Computed values

ordered Sn0.5Si1.5GeC (#160) | DFT-LDA | volume per atom 15.6 Å³/atom
ZrPtP2Br2 (#6) | HSE06@PBE | calculated direct band gap 0.521 eV